Calculated properties

Q: What does HSE06 on r2SCAN geometries give for an O atom (bonded to 2 In and 1 Ga; to 3 In and 1 Ga without the defect; 3.08 Å from the defect) at an O vacancy (charge +2; the missing O was bonded to 3 In and 1 Zn; nearest metals In at 2.1 Å, Zn at 2.2 Å, In at 2.4 Å, In at 2.9 Å and Ga at 3.0 Å) in non-crystalline InGaZnO<sub>4</sub> (remark: such values missed their lab check; a learned potential made the glass)?
A: The quadrupole coupling C_Q of ¹⁷O is 4.19 MHz.